Simulation summary

- CuS2SeSn in C2/m: r2SCAN+rVV10 (remark: without LO-TO splitting) highest zone-center phonon 367 cm⁻¹
- AsAu4Ba2Ca2P3 in Cm: vdW-DF-C09 (remark: doubtful: it includes the strain energy of another functional's geometry) formation energy -0.93 eV per atom
- HfTiGe2 in P2/m: r2SCAN+SOC volume 17.3 Å³ per atom
- AuCu4Hf in F-43m, +2% isotropic strain within the (001) plane: r2SCAN meta-GGA density 12.52 g/cm³, mean distance to the nearest neighbour 2.563 Å, shortest distance from Au to its first shell of neighbours 2.819 Å, longest distance from Au to its first shell of neighbours 3.006 Å, strain normal to the (001) plane -1.774 %
- CsGeP in P3m1: HSE06 hybrid DFT calculated smallest direct gap 0.738 eV
- InNbV2 in P4/mmm: HSE06 hybrid DFT volume 16.4 Å³ per atom
- Mo3S3Se2Te in Cm, -0.75% isotropic strain within the (001) plane: rVV10 (remark: without LO-TO splitting) highest zone-center phonon 402 cm⁻¹
- CsCl-type MgRh: GGA-PBEsol (remark: without LO-TO splitting) highest zone-center phonon 288 cm⁻¹
- AsGa2In3N4 in R3m, +2.25% uniaxial deformation along [0001], cell otherwise fixed: GGA-PBEsol lowest optical phonon at the zone centre (negative if imaginary) 43.77 cm⁻¹
- CuF6LiSr in P312, +2.25% uniaxial deformation along [1-100], cell otherwise fixed: GGA-PBEsol lowest optical phonon at the zone centre (negative if imaginary) 85.68 cm⁻¹
- LaY in P4/mmm: GGA-PBEsol transverse speed of sound in a polycrystal 1.896 km/s, elastic Debye temperature 195.7 K
- AgCuTe4Tl2 in I-4: PET-MAD-S 1.6 (machine-learned potential) shear modulus (Hill average) 13.73 GPa, Young's modulus (Hill average) 37.21 GPa, elastic constant C11 52.74 GPa, elastic constant C12 36.85 GPa, elastic constant C13 38.62 GPa, elastic constant C33 52.26 GPa
- ZrNbMoN3 in P-3m1: r2SCAN meta-GGA formation energy -1.11 eV per atom
- AgHfZr2 in P4/mmm: HSE06 hybrid DFT volume 21.6 Å³ per atom
- F6RhZn in R-3, (0001) biaxial strain, ε_∥ = +2.4%, ε_⊥ = 0: GGA-PBEsol lowest optical phonon at the zone centre (negative if imaginary) 108.7 cm⁻¹
- Al2Mg3O6 in R3m: r2SCAN meta-GGA (remark: doubtful) mean lattice thermal conductivity at 300 K 11.06 W/(m K), lattice thermal conductivity across the c axis at 300 K 12.97 W/(m K), lattice thermal conductivity along the c axis at 300 K 7.219 W/(m K), mean lattice thermal conductivity at 300 K with a single isotope of each element 11.28 W/(m K)
- PbSe2Sn in P4/mmm, -1.6% isotropic strain within the (001) plane: BEEF-vdW lowest optical phonon at the zone centre (negative if imaginary) -62.58 cm⁻¹
- S5Se3Ti4 in Pm, cell parameters taken from Zr4S5Se3: r2SCAN+rVV10 (remark: doubtful: a control may not isolate what it is meant to, or may not be quite as described; without LO-TO splitting) highest zone-center phonon 359 cm⁻¹
- MgSeTeZn in R3m, +1.6% isotropic strain within the (0001) plane: r2SCAN meta-GGA strain normal to the (0001) plane -1.116 %
- CGe5Sn2 in Cmm2, +0.8% isotropic strain within the (100) plane: rSCAN density of states within about 0.2 eV of the Fermi level 0.108 states/eV per atom
- MgNi2Sb in Fm-3m: WC (remark: doubtful: the pseudopotential, basis or grid may have caused an error; without LO-TO splitting) highest zone-center phonon 305 cm⁻¹
- Cl6KRbSn in P3m1: SOGGA (remark: doubtful) hole mass (harmonic mean over directions) 1.615 m_e
- O8P2PbZr in P-3m1: SevenNet-0 (machine-learned potential) shear modulus (Hill average) 15.52 GPa, Young's modulus (Hill average) 43.42 GPa, elastic constant C11 125.6 GPa, elastic constant C12 111.7 GPa, elastic constant C13 37.50 GPa, elastic constant C33 79.76 GPa
- Mo5TaV2 in I4/mmm, cell parameters taken from TaNb2Mo5: HSE06 hybrid DFT lowest optical phonon at the zone centre (negative if imaginary) 123.5 cm⁻¹